[DFT-r2SCAN] indium orthotantalate (space group I41md), neutral Ta on the In site, 24 atoms/cell (remark: doubtful: the moment doesn't fit the electron count, so bands are partly filled on this k-mesh): reflectivity R(λ = 589 nm) = 9.406 %, refractive index at a wavelength of 589 nm = 1.881, extinction coefficient at 589 nm = 0.068, refractive index at a wavelength of 193 nm = 2.006, extinction coefficient at 193 nm = 1.454
[SCAN] La2Pt2In (space group P4/mbm): reflectivity R(λ = 589 nm) = 48.39 %, refractive index at a wavelength of 589 nm = 2.646, extinction coefficient at 589 nm = 2.686, refractive index at a wavelength of 193 nm = 1.437, extinction coefficient at 193 nm = 2.140
[optPBE-vdW] Cu4In4Se5S3 (space group Imm2): reflectivity R(λ = 589 nm) = 27.29 %, refractive index at a wavelength of 589 nm = 2.825, extinction coefficient at 589 nm = 0.954, refractive index at a wavelength of 193 nm = 1.993, extinction coefficient at 193 nm = 1.797
[DFT-r2SCAN] Sn3Si2C (space group Cm): reflectivity R(λ = 589 nm) = 62.64 %, refractive index at a wavelength of 589 nm = 3.354, extinction coefficient at 589 nm = 4.118, refractive index at a wavelength of 193 nm = 0.946, extinction coefficient at 193 nm = 2.099
[SCAN0] MgZn3Cd2S4Se2 (space group P1): reflectivity R(λ = 589 nm) = 14.50 %, refractive index at a wavelength of 589 nm = 2.230, extinction coefficient at 589 nm = 0.000, refractive index at a wavelength of 193 nm = 2.993, extinction coefficient at 193 nm = 1.103
[MVS] Nb4SeS11 (space group Pm): reflectivity R(λ = 589 nm) = 39.63 %, refractive index at a wavelength of 589 nm = 4.148, extinction coefficient at 589 nm = 0.991, refractive index at a wavelength of 193 nm = 1.729, extinction coefficient at 193 nm = 2.306
[N12] ZrTi2Fe2Cu (space group I4mm): reflectivity R(λ = 589 nm) = 55.17 %, refractive index at a wavelength of 589 nm = 3.622, extinction coefficient at 589 nm = 3.310, refractive index at a wavelength of 193 nm = 0.864, extinction coefficient at 193 nm = 2.379
[HSE06+BSE] ordered Hf0.75Zr0.25O2 (space group Pm): reflectivity R(λ = 589 nm) = 17.20 %, refractive index at a wavelength of 589 nm = 2.417
[HSE06+BSE] InGaO3 (space group Cmc21): reflectivity R(λ = 589 nm) = 12.06 %, refractive index at a wavelength of 589 nm = 2.064
[DFT-r2SCAN] AuCuSn (space group P4/nmm) (remark: doubtful: two programs disagree under PBEsol): reflectivity R(λ = 589 nm) = 76.77 %, refractive index at a wavelength of 193 nm = 0.985
[DFT-PBEsol] alpha-tungstic oxide (space group P4/nmm), Fe at the W position, 12.5% Fe doping (remark: doubtful: the cell isn't fully relaxed): reflectivity R(λ = 589 nm) = 22.35 %, refractive index at a wavelength of 589 nm = 2.687, extinction coefficient at 589 nm = 0.497, refractive index at a wavelength of 193 nm = 0.712, extinction coefficient at 193 nm = 0.941
[DFT-PBEsol] Ti3MoGe8 (space group Pm): reflectivity R(λ = 589 nm) = 48.13 %, refractive index at a wavelength of 589 nm = 4.118, extinction coefficient at 589 nm = 2.358, refractive index at a wavelength of 193 nm = 1.246, extinction coefficient at 193 nm = 2.953
[rev-vdW-DF2] ZnPI (space group P21/m): reflectivity R(λ = 589 nm) = 23.15 %, refractive index at a wavelength of 589 nm = 2.835, extinction coefficient at 589 nm = 0.219, refractive index at a wavelength of 193 nm = 1.796, extinction coefficient at 193 nm = 1.725
[TASK] MgBeZn2O4 (space group I-42m), Al substituting for Mg, 1 in 4: reflectivity R(λ = 589 nm) = 0.102 %, refractive index at a wavelength of 589 nm = 1.030, extinction coefficient at 589 nm = 0.058, refractive index at a wavelength of 193 nm = 1.865, extinction coefficient at 193 nm = 0.218
[DFT-r2SCAN] BaSrTaNbO6 (space group F-43m) (remark: doubtful: two programs disagree under PBEsol): reflectivity R(λ = 589 nm) = 28.91 %, refractive index at a wavelength of 589 nm = 0.456, extinction coefficient at 589 nm = 0.667, extinction coefficient at 193 nm = 1.074
[DFT-PBEsol] Ag4Sb3AsSe4 (space group Pm): reflectivity R(λ = 589 nm) = 39.08 %, refractive index at a wavelength of 589 nm = 3.496, extinction coefficient at 589 nm = 1.656, refractive index at a wavelength of 193 nm = 1.717, extinction coefficient at 193 nm = 2.001